Simulation summary

Calculations on the reaction Hf(NMe2)4 → C8H23HfN4* + H* (by C-H scission; Hf(NMe2)4 = tetrakis(dimethylamido)hafnium) at a full inhibitor layer of diethyl sulfide (bound by Et2S → C2H5S* + C2H5*; 2.5 per nm²), less one molecule per cell, on Ru(0001) (clean surface) (lateral cell area: 1.57 nm²) with r2SCAN+rVV10 (remark: the inhibitors move aside, over an unknown barrier) yield a reacting C-H distance at the transition state of 1.56 Å, a reacting H-Ru distance at the transition state of 2.12 Å and a reacting C-Ru distance at the transition state of 2.37 Å.
Calculations on Cu in an interstitial position (Cu<sub>i</sub>) in orthorhombic NiSi [No. 62] with RPBE on r2SCAN geometries (remark: not checked against measurements; it pushes an atom of Ni off its site) yield a solution energy of Cu relative to bulk Cu of 1.65 eV.
Calculations on C in an interstitial position (C<sub>i</sub>) in rutile TiO<sub>2</sub> with r²SCAN (remark: this charge state isn't settled) yield a QTAIM charge of the C atom with the defect in the +4 charge state of 2.35 e and a QTAIM charge of the C atom with the defect in the 0 charge state of 0.67 e.
With r2SCAN-D4//PBE0-D3(BJ), we obtain for the gas-phase reaction GeCl4(AsH3) → GeCl4 + AsH3 (remark: not checked against measurements; a ligand is only loosely held) a bond dissociation energy at 298 K (as an enthalpy) of 2.1 kJ/mol.
With ωB97M-V/SMD//B3LYP-D4, we obtain for HBr-mediated In–Sb bond scission in the InSb model cluster InCl<sub>2</sub>(H<sub>2</sub>O)-SbH<sub>2</sub> in water (extra explicit H2O: 3, etchant: 1 mol/L, preassociated, pathway: metal binds incoming ligand first) (remark: this method missed its lab check; the change with temperature is unreliable; the metal has fewer neighbors than in many solids, so may react far more easily than its film; the metal may hold too few waters; ωB97M-V's barriers on metals are below measured ones) a Gibbs energy of activation at 80 °C taken as the largest increase from the reactants or any preceding minimum of 81.6 kJ/mol and a log10 of the Eyring rate constant per bond (s⁻¹) at 80 °C and 1 M preassociated etchant of 0.8.
Calculations on Zn in an interstitial position (Zn<sub>i</sub>) in Ge (neutral charge state) with r2SCAN + T-matrix and Boltzmann transport (remark: this method missed its lab check; sensitive to a small gap between the defect's levels) yield a defect concentration for a 10% reduction in lattice thermal conductivity at 300 K of 8.4e+18 cm^-3 and a defect concentration for a 50% reduction in lattice thermal conductivity at 300 K of 1.8e+20 cm^-3.
Calculations on an O atom (bonded to 3 In; 2.67 Å from the defect) at interstitial H (charge +1; as a hydroxyl; nearest metals In at 2.6 Å, In at 2.6 Å, In at 2.7 Å, In at 3.1 Å and In at 3.3 Å) in amorphous In2O3 with r²SCAN (remark: such values missed their lab check; a learned potential made the glass) yield a C_Q(¹⁷O) of 4.56 MHz and an electric-field-gradient (EFG) asymmetry η of 0.71.
Calculations on the reaction CCN* → CN* + C* on MnP-type RhSi(011) with non-spin-polarized r2SCAN+rVV10//rev-vdW-DF2 in VASP (remark: the same calculation in rev-vdW-DF2 missed its lab check; these minima needn't be the lowest) yield a ΔE‡_fwd relative to the local minimum adjoining the TS on the reactant side of 2.004 eV and a reverse E<sub>a</sub> from the product-side minimum next to the TS of 0.539 eV.
With optB88-vdW//rev-vdW-DF2, we obtain for adsorbed CH<sub>3</sub>C(C)C on Ir(111) (remark: the same calculation in rev-vdW-DF2 missed its lab check) a ΔE<sub>f</sub> [CH<sub>4</sub>(g)/H<sub>2</sub>(g) reference] of 4.24 eV.
Calculations on gaseous P(NMe2)2 (name: bis(dimethylamido)phosphorus) with ωB97M-V without VV10//ωB97X-D3(BJ) yield a dipole moment of 1.54 D.
With BEEF-vdW on rev-vdW-DF2 geometries, we obtain for an ordered monolayer of the carboxylic acid C7H6O2 (R-COOH → RCOO* + ½ H2, R = phenyl) on bare Co(0001) (3.17 molecules per nm², 1 per cell) (remark: not checked against measurements) an average reaction energy per adsorbate (uncoated surface and gas as reference, negative = favourable) of -0.99 eV and a work function of the unfunctionalized surface of 5.14 eV.
With HSE06 ΔSCF, we obtain for a Hf atom (bonded to 5 O at 1.90 to 2.14 Å; 2.4 Å from the defect's centre; 0.6 Å into the amorphous HfO2 from the interface) at an O vacancy (charge +2; 2.7 Å into the amorphous HfO2 from the interface) in a stack of a-HfO<sub>2</sub> on a-SiO<sub>2</sub> (remark: atoms' shifts narrowly missed their lab check; one small model of the interface; includes a wider rearrangement of the stack; the frozen core made Hf's shifts 21% too large in test molecules) a ΔBE(Hf 4f) vs. the interior mean of defect-free amorphous HfO<sub>2</sub> of 0.69 eV.